crystal  case  method  remark  sublimation entropy at 298 K and 1 bar [J/(mol K)]
Au(PCl$_3$)Cl(s)  molecular crystal, space group P21/c, 4 formula units per primitive cell  rev-vdW-DF2  this method missed its lab check on differences between like compounds; probably too high, as the crystal has no thermal expansion or disorder  184
solid Fe(C13H9)(C5H5) (C13H9 has SMILES c1ccc2c(c1)cc1cccc[c-]12)  molecular crystal, space group Cmc21, 2 formula units per primitive cell  rev-vdW-DF2  this method missed its lab check on differences between like compounds; probably too high, as the crystal has no thermal expansion or disorder; a very soft mode may overstate the entropy and pressure  212